tetragonal Sc<sub>5</sub>Cu<sub>4</sub>Al (#123)
functional: r²SCAN+D3(BJ)-ATM
volume: 17.2 Å^3/atom